DFT results

Task: estimate the GFN1-xTB (tight binding) result for GeSi7 (Pmm2, no. 25) (+3% shear deformation between [100] and [010]) (remark: doubtful: the gap is so narrow that the bands may be inverted).
Answer: CBM effective mass 0.35 m_0